At the DD-r²SCAN + one-dimensional multiphonon theory with HSE06 coupling level, C on O's site in monoclinic ZrO2 [P21/c] (on the O site with 3 Zr neighbours at a mean 2.09 Å, net spin 1 μB at charge +5 and 0 μB at charge +4, in a metastable form at charge +5) (remark: it has rearranged away from the named sites; one charge is never the lowest (negative U); one vibration describes it poorly; the host also self-traps holes; the repulsion is overstated; such values missed their lab check badly, and real capture can be far faster) shows a σ$_{p}$ (direct multiphonon, 300 K, q = +4) of 1.9e-23 cm².
At the RPBE//rev-vdW-DF2 level, Si$_{3}$H$_{8}$(ads) → SiH$_{3}$SiHSiH$_{3}$(ads) + H(ads) on TiSi$_{2}$(111) (C54 phase, Si termination, I precoverage 5.9 nm⁻²) (cell cross-section 1.36 nm^2) (remark: the layer has a lower arrangement that the search missed; it binds differently on the clean surface; the clean surface's value is doubtful) shows a transition-state energy relative to that on the clean surface, both referenced to the gas phase of 1.99 eV.
At the LAK on r²SCAN geometries level, an In atom (neighbours O at 2.07, 2.13, 2.18 and 2.19 Å; H at 1.85 Å; nearest metal In at 3.15 Å; 1.85 Å from the defect) at an O vacancy holding two H (charge 0; as two H on metals; the missing O was bonded to 3 In; nearest metals In at 2.0 Å, In at 2.1 Å, In at 2.2 Å, In at 3.3 Å and Zn at 3.3 Å) in amorphous In-Zn oxide (In:Zn = 5:1) (remark: such values missed their lab check, which had only other elements; a learned potential made the glass) shows a ¹¹⁵In quadrupole coupling C_Q (eQV_zz/h) of 136 MHz and a η (EFG) of 0.78.
According to DFT-PBEsol, a single Mo adatom on Al(111) with Mn in a quarter of its top layer (remark: not checked against measurements; the adatom is metastable, as it's lower once it enters or rearranges the surface; a lower route may have been missed; the adatom is partly embedded, or the surface buckles under it; the added element's arrangement is assumed) has an adatom migration barrier for hopping in the most favorable direction of 2.982 eV.
At the r²SCAN+rVV10//rev-vdW-DF2 level, the elementary step OC(O)CC(O)O* + * → CC(O)O* + CO$_{2}$* on Ir(100) (remark: the same calculation in rev-vdW-DF2 missed its lab check) shows an activation energy (E$_{a}$) relative to the adsorbed reactant state of 1.27 eV.
According to hybrid DFT (HSE06), C on O's site next to Ga on Al's site in α-Al2O3 [R-3c] (charge -1, spin 1/2, about C1 symmetry, nucleus: O with 3 Al at 1.85 to 1.93 Å and 1 Ga at 1.94 Å, 3.01 Å from the atom with the most spin) has an isotropic hyperfine parameter a for ¹⁷O of -9.12 MHz, an A$_{dip}$(¹⁷O) (A∥ = A$_{iso}$ + 2A_dip) of -2.59 MHz, an eQV_zz/h at the ¹⁷O nucleus of 2.32 MHz, a quadrupole asymmetry parameter of 0.77, a Voronoi spin population of the atom of 0.014 electrons and a PAW-sphere s spin population of the atom of 0.001 electrons.
According to harmonic transition-state theory on rev-vdW-DF2, the reaction AlCl$_{2}$* → AlCl* + Cl* on Al-terminated D023-ZrAl$_{3}$(110) (remark: this method missed its lab check on barriers) has a log10 of the rate constant of the forward reaction in s⁻¹ at 200 °C of 9.9, a log10 of the rate constant of the forward reaction in s⁻¹ at 300 °C of 10.4, a log10 of the rate constant of the forward reaction in s⁻¹ at 400 °C of 10.8 and a base-10 logarithm of the per-site reverse rate constant in s⁻¹ at 300 °C and unit coverages of 11.2.
At the r²SCAN on HSE06 geometries level, Pt on the Ga site in zinc-blende GaAs [F$\bar{4}$3m, no. 216] (charge +1, spin 1, about Cs symmetry, nucleus: As with 1 Pt at 2.44 Å and 3 Ga at 2.47 to 2.48 Å, 2.44 Å from the atom with the most spin) (remark: the ground state is unsure; sensitive to the k-mesh) shows a ⁷⁵As NQCC of 26.8 MHz and a Voronoi spin population of the atom of 0.239 electrons.
According to transition-state theory on RPBE with r²SCAN+rVV10's prefactor, a single Pt adatom on the Mo(211) surface (remark: the same calculation in r2SCAN+rVV10 missed its lab check on barriers) has a rate constant k$_{hop}$(25 °C) per path, second easiest direction of 0.00041 s⁻¹, a rate constant k$_{hop}$(100 °C) per path, second easiest direction of 0.52 s⁻¹, a rate constant k$_{hop}$(250 °C) per path, second easiest direction of 1800 s⁻¹ and a rate constant k$_{hop}$(400 °C) per path, second easiest direction of 170000 s⁻¹.
According to ωB97M-V//ωB97X-D3(BJ), the gas-phase addition Mo((CH3)3CN)2Cl2 + SiH4 → MoH(SiH3NC(CH3)3)((CH3)3CN)Cl2 has an Eckart tunnelling factor κ at 100 °C for the highest TS of 1, an Eckart tunnelling factor κ at 200 °C for the highest TS of 1, an Eckart tunnelling factor κ at 300 °C for the highest TS of 1 and an Eckart tunnelling factor κ at 400 °C for the highest TS of 1.
According to DFT (LDA), a perovskite CaTiO$_{3}$/CaHfO$_{3}$ (111) superlattice (stacking 2/2, all stresses relaxed, Pc structure, pc axes sorted a ≤ b ≤ c) (remark: not checked against measurements) has a unit cell parameter a of 3.844 Å, a b lattice parameter of 3.861 Å, a lattice parameter c of 3.861 Å, a V/f.u. of 57.27 Å^3, a mean metal–anion–metal bridging angle between octahedra of 148.6 ° and a maximum lattice angle deviation from 90° of 1.7 °.
According to r²SCAN ΔSCF on r²SCAN+rVV10 geometries, a C atom (in C4H11N2Sb; bonded to 2 H and N) of the adsorbed product of the step O-Sb(NMe2)2* + H → O-Sb(NMe2)(NMeCH2)* + H2 (earlier: Sb(NMe2)3 binds at O-H and loses NMe2 as HNMe2) on α-cristobalite SiO2(101) with 4.9 single silanols per nm² (coverage 0.61 per nm²) (remark: its lab check passed, but had no case like this; the product may have lower forms; less sure, as electrons probably drifted into a level that the hole pulls down; about the mean of a spin-split line) has a C 1s core ionization energy (relative to the vacuum level of the surface with no adsorbate, calibrated using one experimental peak) of 290.19 eV.